DFT results

(100)-oriented tetragonal BaP4Pd2 surface (space group I4/mmm, tetragonal), 6.8 Å film by PBEsol => DOS within ~0.2 eV of E_F 0.211 states/eV per atom
tetragonal Ir2Sc3Sn (space group P4/mmm, tetragonal) by PBEsol => DOS within ~0.4 eV of E_F 0.447 states/eV per atom
monoclinic ClCsF2 (space group C2/m, monoclinic), S_Cl, 1 in 8 by PBEsol => substitution energy 0.98 eV
tetragonal cadmium indate (space group I4_1/amd, tetragonal), Ru_In, 1 in 8 by HSE06 (remark: doubtful: the cell isn't fully relaxed) => calculated largest E_g near the Fermi energy 0.895 eV, calculated highest occupied to lowest unoccupied eigenvalue gap 0.895 eV, total spin moment m_s of the cell 1 μ_B, largest atomic spin magnetic moment 0.775 μ_B
monoclinic Bi2In3SbTe9 (space group Cm, monoclinic) by HISS+SOC => calculated direct gap E_g,dir 0.750 eV
MgZrCo (space group Cmcm), (110) surface, 12.4 Å film by HSE06 (remark: doubtful: it includes the strain energy of another functional's geometry) => E_surf 1.72 J/m2
(110)-oriented tetragonal Ir4Sc3Ti surface (space group P4/mmm, tetragonal), 8.7 Å film by r2SCAN => DOS within ~0.2 eV of E_F 0.635 states/eV per atom
(10-10)-oriented hexagonal Al3Hf3Ir2Rh surface (space group P-62m, hexagonal), 18.6 Å film by HSE06 => calculated E_g 0.00 eV
(010)-oriented monoclinic Ga2InP2Sb surface (space group Cm, monoclinic), 8.2 Å film by PBEsol+D3 (remark: doubtful: it includes the strain energy of another functional's geometry) => E_surf 0.79 J/m2
rhombohedral Ir2PdSn4 (space group R-3m, rhombohedral), Cd_Sn (6-fold site), 1 in 16 by r2SCAN => a-axis length 4.206 angstrom, unit-cell parameter c 28.22 angstrom, average distance from the dopant site to its 6 nearest neighbors 2.850 angstrom, change in average atomic volume -0.045 %
tetragonal NbSbTa2 (space group P4_2/mmc, tetragonal) by r2SCAN => a-axis length 5.283 angstrom, unit-cell parameter c 5.253 angstrom
Y2MnAsO8 (space group I-4m2), (100) surface, 7.1 Å film by optPBE-vdW => largest atomic spin magnetic moment 1.551 μ_B
trigonal PSe2Y3 (space group P-3m1, trigonal) by PBEsol => average volume per atom 22.7 Å^3/atom
monoclinic Al6Co3RhRu2 (space group Pm, monoclinic), neutral Al_Ru (site 1 of 2), 36-atom cell by PBEsol => DOS within ~0.4 eV of E_F 0.340 states/eV per atom
Zr5TiBSb2 (space group Amm2) by PBEsol => average volume per atom 19.4 Å^3/atom
monoclinic C6Hf3Sc2Y (space group C2/m, monoclinic) by TM (remark: doubtful: it includes the strain energy of another functional's geometry) => E_f -0.64 eV atom⁻¹